DFT results

Compound & System & Theory & Remark & Result \\
\hline
ZrO₂:Ca (Pca2₁, 3.12% cation-site substitution, 1.56% of O sites vacant for charge balance) & (111) film, in-plane biaxial strain +3%, a single quasi-random Zr₃₁CaO₆₃ configuration & r2SCAN+rVV10 & not checked against measurements & average clamped static dielectric constant 32.0; κ along the surface normal of the film (static, fixed strain) 32.5; ε_∞ (mean) 4.96; long-axis (a) static dielectric constant, strain-clamped 22.6; ε_b at fixed strain (static) 33.0; static relative permittivity ε_r along the polar c-axis at constant strain 40.2 \\
t-phase Hf₀.₅Zr₀.₅O₂ (P42/nmc) with 3.12% Mg (cation-site basis) and 1.56% compensating O vacancies (O-site basis) & on a (111) polar-phase template at -3% epitaxial strain, in its own energetically favored orientation, one Zr₁₆Hf₁₅MgO₆₃ quasirandom configuration & r2SCAN & the same calculation in r2SCAN+rVV10 missed its lab check; the tetragonal cell is distorted, and is tetragonal only on average & average clamped static dielectric constant 22.8; static permittivity normal to the film at fixed strain, with its fourfold axis at about 55° to the film's normal 19.9; ε_min^S (static, smallest principal value) 16.7; intermediate principal clamped static permittivity ε^S 22.7; maximum principal value of the clamped static dielectric tensor (constant strain) 28.9 \\
t-phase Hf₀.₅Zr₀.₅O₂ (P42/nmc) with 3.12% Zn (cation-site basis) and 1.56% compensating O vacancies (O-site basis) & on a (111) polar-phase template at -2% epitaxial strain, in its own energetically favored orientation, one Zr₁₆Hf₁₅ZnO₆₃ quasirandom configuration & r2SCAN+rVV10 & this method missed its lab check; the tetragonal cell is distorted, and is tetragonal only on average & average clamped static dielectric constant 34.3; static permittivity normal to the film at fixed strain, with its fourfold axis at about 55° to the film's normal 38.3; ε_min^S (static, smallest principal value) 18.0; intermediate principal clamped static permittivity ε^S 37.1; maximum principal value of the clamped static dielectric tensor (constant strain) 47.9 \\
P21/c-phase HfO₂ with 6.25% of cation sites Y, 3.12% of cation sites Ti and 1.56% of O sites vacant to compensate charge & zero external stress, random alloy modelled by one Hf₂₉Y₂TiO₆₃ SQS & LDA & - & average clamped static dielectric constant 17.5; ε_min^S (static, smallest principal value) 14.9; intermediate principal clamped static permittivity ε^S 17.9; maximum principal value of the clamped static dielectric tensor (constant strain) 19.7 \\